Computed values

r2SCAN+rVV10 predicts that a surface O atom (bonded to Hf, and to Si of the adsorbate; accepting an H bond from O; 1.1 Å below the adsorbate-free surface's top heavy atom) beside reacted SiCl4 (split into Cl3Si (on O) and Cl (on Hf)) on a-HfO2 with OH coverage of 6.7 nm⁻² (coverage 0.84 per nm²) (remark: one small patch, and a learned potential made the glass; other products may be lower) has an oxygen–hafnium bond length of 2.12 Å, an interatomic distance of the O-Si bond (substrate to adsorbate) of 1.59 Å and a H···A distance as acceptor A in O–H···A of 1.67 Å.